Crystal  Symmetry  Case  Theory  Remark  Quadrupole coupling eQVzz/h of ⁵⁵Mn [MHz]
rutile TiO2  P42/mnm  Mn on Ti's site, charge -1, spin 2, about D2h symmetry, nucleus: Mn with 6 O at 1.94 to 2.09 Å, part of the defect and with the most spin  PBEsol on HSE06 geometries  not checked against measurements  -30.9
wurtzite GaN  P63mc  Mn on Ga's site next to a vacancy of N, charge +2, spin 3/2, about Cs symmetry, nucleus: Mn with 3 N at 1.90 to 1.91 Å, part of the defect and with the most spin  PBEsol on HSE06 geometries  not checked against measurements; may be spin-contaminated  -79.5
wurtzite zinc oxide  P63mc, No. 186  Mn on the Zn site, charge 0, spin 5/2, about C3v symmetry, nucleus: Mn with 4 O at 2.03 to 2.04 Å, part of the defect and with the most spin  r²SCAN on HSE06 geometries  not checked against measurements  4.42
diamond cubic silicon  -  Au substitutional neighboring the Mn interstitial, charge 0, spin 2, about Cs symmetry, nucleus: Mn with 9 Si at 2.50 to 2.77 Å and 1 Au at 2.54 Å, part of the defect and with the most spin  r²SCAN on HSE06 geometries  not checked against measurements; sensitive to the k-mesh  -32.9